Simulation summary

Compound, Space group, System, Method, E_ads(S) from BEEF-vdW [eV]
tetragonal Ni₂SrGe₂ (0 0 1) surface, #139, slab: large, "BEEF-vdW, on RPBE's structures", -2.99
TiCu3, Pmmn, (021) surface, "BEEF-vdW, on RPBE's structures", -2.41
cubic Cu₃As (1 1 1) surface, #221, -, "BEEF-vdW, on RPBE's structures", -1.20
epsilon1-Cu₃Ge (1 0 0) surface, -, slab: large, "BEEF-vdW, on RPBE's structures", -0.92